Sr$_{2}$TiPbO$_{6}$ (Fm$\bar{3}$m, cubic); r²SCAN; enthalpy of formation: -2.63 eV atom⁻¹
Ta$_{2}$HfAsP$_{2}$ (Amm2, orthorhombic); PET-MAD-S 1.6 (machine-learned potential); enthalpy of formation: -1.01 eV atom⁻¹
Cu$_{2}$HgSiSSe$_{3}$ (Cm, monoclinic); r²SCAN; enthalpy of formation: -0.39 eV atom⁻¹
TiSn$_{2}$Se$_{6}$ (P$\bar{3}$1m, trigonal); LDA (remark: doubtful: it includes the strain energy of another functional's geometry); enthalpy of formation: -0.51 eV atom⁻¹
InTaTe$_{4}$ (P2/c, monoclinic); GGA-PBEsol; enthalpy of formation: -0.14 eV atom⁻¹
LaPdZn$_{2}$ (R3m, rhombohedral); HSE; enthalpy of formation: -0.61 eV atom⁻¹
MgTl2ZnF6 (Fm-3m); vdW-DF2; enthalpy of formation: -2.77 eV atom⁻¹
RuB (Immm, orthorhombic); GGA-PBEsol; enthalpy of formation: -0.34 eV atom⁻¹
ZrVB$_{4}$ (P6/mmm, hexagonal); HSE (remark: doubtful: it includes the strain energy of another functional's geometry); enthalpy of formation: -0.91 eV atom⁻¹
MgSc$_{2}$CAs (P4/mmm, tetragonal); HSE; enthalpy of formation: -0.75 eV atom⁻¹
BaCaCuGa (R3m, rhombohedral); r2SCAN+rVV10; enthalpy of formation: -0.25 eV atom⁻¹
Sn2Pb3Si3 (R3m); HSE; enthalpy of formation: 0.31 eV atom⁻¹
Ti5VC3N3 (P3m1); GGA-PBEsol; enthalpy of formation: -1.36 eV atom⁻¹
Pb$_{2}$Sn$_{2}$HgS$_{5}$ (Cm, monoclinic); r2SCAN+rVV10; enthalpy of formation: -0.54 eV atom⁻¹
SrAlGaTe4 (I222); SevenNet-0 (machine-learned potential); enthalpy of formation: -0.82 eV atom⁻¹
rhombohedral Zn4SSeTe2 (R3m); r2SCAN+SOC (remark: doubtful: it includes the strain energy of another functional's geometry); enthalpy of formation: -0.68 eV atom⁻¹
Pb$_{5}$C$_{4}$Ge (I$\bar{4}$, tetragonal); r²SCAN; enthalpy of formation: 1.20 eV atom⁻¹
ZnSiN2 (I-42d); SevenNet-l3i5 (machine-learned potential); enthalpy of formation: -0.82 eV atom⁻¹
Sc$_{4}$YAl$_{3}$N$_{8}$ (R3m, rhombohedral); GGA-PBEsol; enthalpy of formation: -1.66 eV atom⁻¹
NbTiSSe$_{3}$ (P3m1, trigonal); HSE06+D3(BJ); enthalpy of formation: -1.13 eV atom⁻¹
Ti$_{2}$InC (R3m, rhombohedral); HSE; enthalpy of formation: -0.79 eV atom⁻¹
In2AlGaS2Se2 (Pm); rev-vdW-DF2; enthalpy of formation: -0.64 eV atom⁻¹
Cd$_{2}$Hg$_{2}$ZnS$_{5}$ (R3m, rhombohedral); LAK (remark: doubtful: it includes the strain energy of another functional's geometry); enthalpy of formation: -0.59 eV atom⁻¹
BaPt3Ag2 (P6/mmm); MACE-MPA-0 (machine-learned potential); enthalpy of formation: -0.38 eV atom⁻¹